DFT results

Calculations on layered hexagonal (held flat) Al0.75Sc0.25N with P on 8.33% of the anion sites (stress-free, one quasi-random Al36Sc12P4N44 cell) with r2SCAN (remark: not checked against measurements) yield an E − Ewz of 224.6 meV per formula unit. Calculations on Hf2 In1 Pd2 (P4/mbm) (r2SCAN structure) with r2SCAN yield a ρ₀λ product along a (constant mean free path approximation) of 33.0 ×10⁻¹⁶ Ω m², a ρλ along the c axis at constant λ of 8.16 ×10⁻¹⁶ Ω m² and a ρλ (constant λ, from direction-averaged σ) of 16.4 ×10⁻¹⁶ Ω m². With PBE0-D3(BJ)/SMD//B3LYP-D4, we obtain for neutral aqueous hydrolysis of Si(OH)₃–OSi(OH)₃ (a cluster mimicking SiO₂) at the Si–O bond (3 further explicit waters, in pure water, an alternative to the lowest path found, associative path) (remark: this method missed its lab check) an effective activation Gibbs energy at 25 °C (maximum rise above the lowest preceding minimum, reactants included) of 80.7 kJ mol⁻¹. Calculations on an interstitial carbon atom (Cᵢ) in molybdenum (Im-3m) (most stable site, C next to 6 Mo) with r2SCAN yield a closest C-Mo contact of 1.95 Å and a C offset from the nearest ideal Mo position of 1.58 Å. With transition-state theory on optB88-vdW//r2SCAN+rVV10, we obtain for the reaction O-H* + Si(nBu)(OH)3 → O-Si(nBu)(OH)2* + H2O (Si(nBu)(OH)3 = butyltrihydroxysilane) on methylated amorphous SiO2 (a model of SiOCH), with 2.8 Si-CH3 and 1.4 OH per nm² (1.45 nm² cell, gas at 10 Pa) (remark: r2SCAN+rVV10 missed its lab check on sticking probabilities; one patch of a glass that a learned potential made; the slab may have a lower form; with estimated vibrations) an Arrhenius activation energy of the surface reaction starting from the adsorbed state at 250 °C of 1.40 eV, a log10(k/s⁻¹) from the adsorbed state at 250 °C of -1.0, a log10(k_rev/s⁻¹) at 250 °C of 3.1 and a log10 of the probability of reaction per gas-surface collision at 250 °C of -8.7. Calculations on F at the Mo/TaN coincidence phase boundary, (110) plane of Mo against the Ta-terminated (0001) plane of WC-type TaN (one solute atom per 1.05 nm², matched at 15:14 surface cells, rotated by 0.4°, TaN strained by 1.4% and -0.7%) with PBEsol (remark: the same calculation in r2SCAN missed its lab check; an idealized interface, with no sites tried inside the TaN) yield a Rice-Wang strengthening energy per solute atom (positive = strengthening, negative = embrittling), solute remaining on the Mo surface of -3.62 eV. With ωB97M(2)//PBE0-D3(BJ), we obtain for the gas-phase reaction AlMe3 + HF → AlMe2F + CH4 (remark: not checked against measurements; the reactants first form a complex; the barrier from the reactants' complex may be much higher) an apparent enthalpy barrier of the single step at 298 K, relative to infinitely separated reactants of -22.8 kJ mol⁻¹. Calculations on an O atom (in ClMoO2; bonded to Mo, and to Hf of the surface; one of 2 alike) of the adsorbed product of the step O-H* + MoO2Cl2 → O-MoO2Cl* + HCl on hydroxylated monoclinic HfO2(-111), with 2.3 terminal OH and 2.3 bridging OH per nm² (coverage 0.76 per nm²) with PBEsol ΔSCF on r2SCAN+rVV10 geometries (remark: its lab check passed, but had no case like this; the product may have lower forms) yield an O 1s binding energy (referenced to the vacuum level of the adsorbate-free surface, calibrated to one measured line) of 536.04 eV and an O 1s relative binding energy (substrate line set to zero) of 0.69 eV. Calculations on a short-circuited TiN(111)/Hf₀.₅Zr₀.₅O₂(001)/TiN(111) capacitor with a polar Pca2_1 film and Ti-terminated electrodes (8 cation planes thick, ordered alloy, rock-salt TiN strained to fit the film, abrupt single-domain model, polarization counted from cubic fluorite, with 1/6 O removed for each outermost cation at its top interface, at the bottom electrode) with TASK on r2SCAN+rVV10 geometries (remark: the same calculation in r2SCAN+rVV10 missed its lab check; a band edge is near the Fermi level in r2SCAN+rVV10, so carriers may spill into the film; includes any change in the interface's bonding) yield a Φn(P away from electrode) − Φn(P toward electrode) of 0.44 eV. Calculations on a C atom (bonded to 3 H and N; one of 4 alike) of intact adsorbed SiMe2(NMe2)2 on amorphous InGaZnO4 with 6.9 OH per nm² (coverage 0.86 per nm²) with r2SCAN+rVV10 (remark: one small patch, and a learned potential made the glass; the surface is metastable, as it has a lower form; a bond of the surface opens) yield a shortest C–H bond of 1.09 Å, a distance from C to its farthest bonded H neighbor of 1.10 Å, a bond distance R(C–N) of 1.47 Å and a Δz above the uppermost heavy atom of the adsorbate-free surface of 2.1 Å. With harmonic transition-state theory on rev-vdW-DF2, we obtain for cleavage of hydrogen from surface-bound CH₃NCH, with CH₂NCH and H both staying adsorbed, on CoSi₂(111) terminated by silicon (remark: this method missed its lab check on barriers) a log10(kf/s⁻¹) at 200 °C of -0.5, a log10(kf/s⁻¹) at 300 °C of 1.7, a log10(kf/s⁻¹) at 400 °C of 3.2 and a log₁₀(k_−1/s⁻¹), reverse step, per site with θ = 1 for each reacting adsorbate, T = 300 °C of 7.6. With transition-state theory on RPBE with r2SCAN+rVV10's prefactor, we obtain for a lone Cu adatom on an In-doped Cu(111) surface (1/4 of top-layer sites substituted) (remark: not checked against measurements; the added element's arrangement is assumed) a jump rate per path along the easiest diffusion direction at 25 °C of 560000 s⁻¹, a jump rate per path along the easiest diffusion direction at 100 °C of 1.2e+07 s⁻¹, a jump rate per path along the easiest diffusion direction at 250 °C of 4.3e+08 s⁻¹ and a jump rate per path along the easiest diffusion direction at 400 °C of 3.1e+09 s⁻¹. With r2SCAN+rVV10, we obtain for antipolar orthorhombic (Pbca) HfO2 with Sc on 6.25% of the cation sites and Nb on 6.25% of the cation sites (stress-free, one quasi-random Hf28Sc2Nb2O64 cell) (remark: not checked against measurements) a shortest pseudocubic lattice parameter of 4.979 Å, an intermediate pseudocubic lattice parameter of 5.039 Å and a longest edge of the pseudocubic cell of 5.209 Å. With r2SCAN+rVV10, we obtain for the reaction MoO2Br2 → MoO2Br* + Br* on amorphous MoO₃ surface bearing 4.1 OH groups per square nanometer, a model of the native oxide on Mo metal (1.46 nm² cell) (remark: not checked against measurements; one patch of a glass that a learned potential made) a reaction energy before product desorption, relative to the separated reactants of -0.62 eV. With PBEsol, we obtain for rock salt AlN with La on 4.17% of the cation sites (stress-free, one quasi-random Al46La2N48 cell) (remark: not checked against measurements) a unit-cell dimension a of 4.123 Å. Calculations on CH₃CCH₂ adsorbed on CoSi(100) exposing both Co and Si atoms with rev-vdW-DF2 (remark: this method missed its lab check) yield an energy of formation from CH₄(g) and H₂(g) of 1.91 eV. Calculations on the reaction phenol → C6H5O* + H* (by C-H scission) on clean (0001) facet of Ru (1.01 nm² cell, gas at 10 Pa) with transition-state theory on r2SCAN+rVV10 (remark: this method missed its lab check on sticking probabilities; with estimated vibrations) yield a log10 of the prefactor of the reaction from the adsorbed state in s⁻¹ at 250 °C of 12.8 and a log10(k/s⁻¹) from the adsorbed state at 250 °C of 6.0. With HSE06-D3//r2SCAN+rVV10, we obtain for tricarbonyl(1,3-cyclohexadiene)ruthenium adsorbed on diamond(100)-(2×1), with one H on each dimer atom (coverage 0.99 per nm², intact) (remark: not checked against measurements) an adsorption energy (negative if bound) of -0.56 eV. With r2SCAN, we obtain for P42/nmc-phase Hf₀.₅Zr₀.₅O₂ whose cation sites are 3.12% Be and whose O sites are 1.56% vacant, the vacancies compensating the dopant (clamped to the polar phase's (001) plane at -2% biaxial strain, in its own lowest orientation, one quasi-random Zr16Hf15BeO63 cell) (remark: not checked against measurements; the tetragonal cell is distorted, and is tetragonal only on average) a shortest pseudocubic lattice parameter of 4.948 Å, an intermediate pseudocubic lattice parameter of 5.127 Å and a longest edge of the pseudocubic cell of 5.156 Å. With PBEsol, we obtain for fcc elemental rhodium (remark: not checked against measurements) a total Fermi surface area, summed over both spins of 95.1 Å⁻², a mean Fermi velocity vF of 6.88 ×10⁵ m/s and a density of states at the Fermi level of 1.24 states/(eV atom). Calculations on the gas-phase reaction CH2F2 → CHF2 + H with ωB97M-V//PBE0-D3(BJ) yield a BDE at 298 K of 422.7 kJ mol⁻¹, a Gibbs free energy change of the reaction at 298 K and 1 bar of 386 kJ mol⁻¹, a Gibbs free energy change of the reaction at 500 K and 1 bar of 360 kJ mol⁻¹ and a Gibbs free energy change of the reaction at 700 K and 1 bar of 332 kJ mol⁻¹. Calculations on Mg-doped polar orthorhombic Hf₀.₅Zr₀.₅O₂ (Pca2₁) with Mg on 6.25% of cation sites and charge-compensating vacancies on 3.12% of O sites (stress-free, one quasi-random Hf15Zr15Mg2O62 cell) with LDA (remark: not checked against measurements) yield a calculated band gap (counting any defect levels) of 3.8 eV. Calculations on Ni-doped polar orthorhombic ZrO₂ (Pca2₁) with Ni on 3.12% of cation sites and charge-compensating vacancies on 1.56% of O sites (stress-free, one quasi-random Zr31NiO63 cell) with LDA (remark: not checked against measurements) yield a bulk modulus K (VRH) of 217 GPa and a shear modulus (Voigt–Reuss–Hill average) of 102 GPa. Calculations on the reaction SiCl₃OH* → SiCl₂OH* + Cl* on Ru/Si-terminated CsCl-type RuSi(110) with harmonic transition-state theory on optB88-vdW//rev-vdW-DF2 (remark: the same calculation in rev-vdW-DF2 missed its lab check on barriers) yield a log10(kf/s⁻¹) at 200 °C of 3.5, a log10(kf/s⁻¹) at 300 °C of 5.0, a log10(kf/s⁻¹) at 400 °C of 6.0, a log₁₀(k_−1/s⁻¹), reverse step, per site with θ = 1 for each reacting adsorbate, T = 300 °C of -2.2 and a log₁₀ of the surface reaction probability per collision from the gas phase at 300 °C of -7.3. Calculations on O_Si in IrSi(011) (Si termination, depth 1.5 Å) (axes b < a < c, O relaxes off the site) with r2SCAN+rVV10 on rescaled rev-vdW-DF2 geometries (remark: the same calculation in rev-vdW-DF2 missed its lab check on pure metals; metastable, as the impurity lies lower away from the site) yield an E_sub (O from H₂O(g) − H₂(g), Si to Si(s)) of 3.65 eV and an impurity segregation energy, E(this site) − E(same site type 4.5 Å deep) of -1.37 eV. Calculations on an F atom (bonded to Si of the surface; F-surface Si 1.65 Å) of reacted NF3 (split into N (on Si) and 3 × F (on Si)) on Cl/Si(100)-(2×1) (1 ML, one Cl per dimer atom) (coverage 0.85 per nm²) with r2SCAN on r2SCAN+rVV10 geometries (remark: other products may be lower) yield a F Bader charge (ground state) of -0.88 e, a QTAIM charge of F in the presence of the core hole, including the hole's charge of -0.10 e and a number of electrons gained by the adsorbate on core-hole formation from Bader analysis, which overestimates the charge transfer of 0.20. With B2GP-PLYP-D3(BJ)//ωB97X-D3(BJ), we obtain for gaseous TaEt (name: ethyltantalum) (remark: the singlet is spin-contaminated, so the true gap is probably about twice this) a singlet–triplet electronic energy gap (ES − ET) of 0.31 eV. Calculations on the gas-phase reaction Al(CH3CH(CH2)CH3)I2 → AlI2 + CH3CH(CH2)CH3 with a collision-limit estimate on ωB97M(2)//PBE0-D3(BJ) with Lindemann falloff (remark: not checked against measurements) yield a log10 of the upper limit to the rate constant in s⁻¹ at 300 °C in 100 Pa of N₂ of -10.0. Calculations on Au on Si's site in 4H-SiC (P63mc) (4H polytype, hexagonal (h) Si site, charge -1, 2 unpaired electrons) with HSE06 (partly with r2SCAN force constants) + T-matrix (remark: not checked against measurements; the defect's scattering is probably a little low; a weak resonance can come from the cell's size; leaves out scattering by the defect's spin or reorientation; from a small supercell, whose images affect the defect strongly; the force constants are rough) yield a resonance frequency for phonon scattering of 2.6 THz. With HSE06, we obtain for a substitutional chromium impurity at the germanium site (CrGe) in ordered Ge₀.₂₅Si₀.₇₅ (P-4m2) (an ordered alloy, with the pure elements as reservoirs) (remark: a hybrid suits this metal reservoir poorly; not checked against measurements) a formation energy ΔEf with the Fermi level at the center of the bandgap of 2.44 eV, an energetically most favorable charge state, Fermi level halfway between VBM and CBM of 0.00 e, a formation energy E_f of the defect with charge 0 for a Fermi level at the top of the valence band of 2.44 eV and a formation energy E_f of the defect with charge -1 for a Fermi level at the top of the valence band of 3.13 eV. Calculations on titanium(III) nitride (Fm-3m) (in compression along [110], other stresses relaxed) with r2SCAN (remark: past the first instability in r2SCAN) yield a lowest phonon frequency at 20% compressive strain (small-supercell wavevectors, translational modes excluded, negative if imaginary) of -1.50 THz and a lowest phonon frequency at 22% compressive strain (small-supercell wavevectors, translational modes excluded, negative if imaginary) of -2.56 THz. With r2SCAN+rVV10, we obtain for the reaction Zr* + 4 F* + 2 C2H6(g) → Zr vacancy + ZrF2(C2H5)2(g) + 2 HF(g) at a top Zr atom (originally bonded to 6 F) on β-ZrF4(100) (1.54 nm² cell) (remark: this method missed its lab check on which materials etch) an overall reaction energy, normalized per atom removed of 8.42 eV.